Calculated properties

DFT-PBEsol gives neutral Coᵢ in Sn₆CoAu₅ in P3̄m1 (36-atom cell) a largest displacement of a host atom of 0.142 angstrom.
DFT-r2SCAN predicts that a Mo₂Ti₂CN(100) slab in I4̄m2 (4.2 Å film) has a work function of 3.9 eV.
DFT-PBEsol predicts that FeHf₆Sb₂ in P6̄2m has a DOS within ~0.4 eV of E_F of 0.785 states/eV per atom.
DFT (LDA) predicts that Sn_Si (10-fold site) in NiCoSi₄ in R3̄m (1 in 16) has a lattice constant a of 3.793 angstrom, a lattice parameter c of 18.61 angstrom, an average nearest-neighbor distance at the 10-coordinate dopant site of 2.597 angstrom and a relative change in mean atomic volume of 3.383 %.
r²SCAN+rVV10+SOC predicts that WNbSeSTe2 in P3m1 (remark: doubtful: the average over energy may be far from the value at the Fermi level itself, and can even change the other way) has a DOS within ~0.4 eV of E_F of 0.425 states/eV per atom.
Experiment gives Si0.5Ge0.5 (alloy, amorphous) an optical gap of 1.43 eV (film, hydrogenated a-Si,Ge:H, about 50 at.% Ge, magnetron sputtered, Tauc plot). MS2 gives an ordered Si₀.₅Ge₀.₅(112̄0) slab in R3̄m (7.9 Å film, hydrogen-capped) a computed energy band gap of 1.6 eV.
PW91 predicts that a Pt₂Ti₂GeSi(112̄0) slab in R3m (8.3 Å film) (remark: doubtful: the gap is so narrow that the bands may be crossed or inverted) has a computed smallest valence-to-conduction band gap at the same k-point of 0.089 eV.
PET-OMAD-S (machine-learned potential) predicts that Pd12ZrGe2Si3 in P-6 has a cell volume per atom of 15 Å³/atom.
DFT-PBE gives NaSbSSe in R3m (remark: doubtful) an average ε_∞ of 10.60 and an isotropically averaged refractive index n(λ → ∞) of 3.256.
DFT-PBEsol predicts that a FeB-type TiSi(100) slab (12.9 Å film) has a surface energy of 2.6 J m-2.
PBE+D3(BJ) predicts that a nanosheet of Ga₃TlGe₄Te₄ in Cm (1 layer) has a cleaving energy of 0.4 J m-2.
DFT-PBE gives neutral Ge_Ti in TiZrGe₂Si₂ in F222 (36-atom cell, from the pure elements) a formation energy of 3.6 eV.